When copper replacing iridium (Cu_Ir) in orthorhombic YIrSn (Pnma, orthorhombic) (1 in every 8 substituted) is calculated with DFT (PBEsol), the substitution energy E_sub is 0.77 eV.

We ran r2SCAN meta-GGA on a monoclinic Tl3SeF(010) slab (P2_1/m, monoclinic) (8.5 Å thick film) and found that its average nearest-neighbor distance is 2.661 angstrom, its geometric slab thickness excluding atomic radii is 7.589 angstrom and its smallest interatomic separation is 2.428 angstrom.

We ran HSE06 hybrid DFT on tetragonal V2MoAl (P4_2/mmc, tetragonal) and found that its density of states within about 0.4 eV of the Fermi energy is 0.714 states/eV per atom, its C11 is 343.7 GPa, its C12 is 134.2 GPa, its C13 is 113.9 GPa, its C33 is 314.9 GPa and its C44 is 65.88 GPa.

When orthorhombic NbWRu2O8 (Pmmm, orthorhombic) is calculated with DFT-LDA, the density of states within about 0.4 eV of the Fermi energy is 0.632 states/eV per atom.

We ran HSE06 hybrid DFT on a neutral indium-on-zirconium antisite (In_Zr) in tetragonal ZrAg2In (P4mm, tetragonal) (supercell size: 32 atoms, reference: pure elements) (remark: doubtful: it includes the strain energy of another functional's geometry) and found that its formation enthalpy is -0.03 eV.

We ran MACE-MPA-0 (machine-learned potential) on Ag substituting for Cd in CdZn4SeTe4 (Cm) (1 in 5) and found that its substitution energy E_sub is 0.72 eV.

When ScZnRhO4 (Imma) is calculated with HSE06 hybrid DFT, the calculated largest spacing between adjacent energy levels near the Fermi level is 2.641 eV and the calculated gap between the highest occupied and lowest unoccupied levels is 2.641 eV.

When a neutral Si vacancy (site 1 of 7) in Sn2Ge3Si7 (Pm) (24-atom cell, from the pure elements) is calculated with DFT-LDA (remark: doubtful: it includes the strain energy of another functional's geometry), the formation enthalpy is 2.09 eV.

When trigonal SrLa2 (P-3m1, trigonal) is calculated with DFT (PBEsol), the mean atomic volume is 39.2 Å³/atom.

We ran r2SCAN meta-GGA on a tetragonal Ba4In2O(001) slab (I4_1/amd, tetragonal) (7.6 Å thick film) and found that its calculated E_gap is 0.00 eV.

We ran DFT-LDA on a sheet of InTe (R-3m) (2 layers) and found that its average electron effective mass is 0.12 m_e.

We ran r2SCAN meta-GGA on gallium replacing gold (Ga_Au) (next to 2 Au and 10 Cu) in orthorhombic Au3Cu13 (Amm2, orthorhombic) (1 in every 6 substituted) and found that its a-axis length is 7.325 angstrom, its b-axis lattice constant is 7.370 angstrom, its cell parameter along the c axis is 7.453 angstrom, its mean distance between the dopant and its 12 nearest neighbours is 2.610 angstrom and its lattice volume change on a per-atom basis is -0.909 %.

We ran SCAN+rVV10 on an orthorhombic Pb2SnSe3(100) slab (Cmmm, orthorhombic) (9.1 Å thick film) and found that its ionisation energy is 4.27 eV.

When selenium replacing tellurium (Se_Te) (site 3 of 8) in trigonal HfZr2PtTe8 (P3m1, trigonal) (1 in every 32 substituted) is calculated with MACE-MPA-0 (machine-learned potential) (remark: doubtful: it includes the strain energy of another functional's geometry), the substitution energy E_sub is -0.64 eV.

When a tetragonal LaAu2Zn2(100) slab (I4/mmm, tetragonal) (8.2 Å thick film) is calculated with WC, the density of states within about 0.2 eV of the Fermi energy is 0.583 states/eV per atom.

We ran r2SCAN meta-GGA on a monoclinic Cu2HfS3(010) slab (P2_1/m, monoclinic) (9.1 Å thick film) and found that its electron affinity (EA) is 4.70 eV.

We ran r2SCAN+SOC on orthorhombic Au2Ag (Pnma, orthorhombic) and found that its ΔE_f is -0.06 eV/atom.

We ran DFT (PBEsol) on iron replacing indium (Fe_In) in fluorite-type PtIn2 (1 in every 16 substituted) and found that its density of states within about 0.4 eV of the Fermi energy is 0.481 states/eV per atom, its degree of spin polarisation around E_F is -19.98 % and its largest local magnetic moment (spin contribution) is 3.121 μ_B.

When a neutral indium monovacancy (V_In) (site 3 of 8) in monoclinic ordered InP0.375As0.25Sb0.375 (Cm, monoclinic) (supercell size: 48 atoms, reference: pure elements) is calculated with DFT (PBEsol), the formation enthalpy is 3.33 eV.

When Au substituting for Pt in PtAg3 (Pm-3m) (1 in 8) is calculated with HSE06 hybrid DFT, the substitution energy E_sub is -0.25 eV.

We ran HSE06 hybrid DFT on monoclinic MnPtSe3S (Pm, monoclinic) and found that its calculated E_gap is 0.00 eV.

We ran PET-OMat-S (machine-learned potential) on a neutral phosphorus-on-gallium antisite (P_Ga) (site 3 of 4) in monoclinic ordered In0.125Ga0.875P0.875As0.125 (Cm, monoclinic) (supercell size: 32 atoms, reference: pure elements) and found that its formation enthalpy is 2.45 eV.

We ran r2SCAN+SOC on a cubic MgRhCuSn(110) slab (F-43m, cubic) (11.1 Å thick film) and found that its density of states within about 0.2 eV of the Fermi energy is 0.403 states/eV per atom.

We ran HSE06 hybrid DFT on a neutral tungsten monovacancy (V_W) (next to 4 Pd, 6 Pt and 2 W) in orthorhombic W2Pt3Pd (Pmm2, orthorhombic) (supercell size: 36 atoms, reference: pure elements) (remark: doubtful: it includes the strain energy of another functional's geometry) and found that its formation enthalpy is 2.23 eV.